We ran r2SCAN on orthorhombic YWC2 [Pnma] and found that its density is 9.46 g/cm³, its energy above competing phases is 6 meV/atom, its cohesive energy is 7.21 eV/atom and its states at Fermi level is 0.28 per eV per atom.